{"formula": "Zr2Sn", "sg": "P4/nmm, #129", "xc": "r²SCAN", "Drude plasma energy ħΩ_p [eV]": 2.80, "r.m.s. Fermi speed [×10⁵ m/s]": 3.48, "electrical resistivity times electron MFP [×10⁻¹⁶ Ω m²]": 23.5, "ω_p,min [eV]": 2.23, "ω_p,max [eV]": 3.05, "ρλ product along the best axis [×10⁻¹⁶ Ω m²]": 20.0}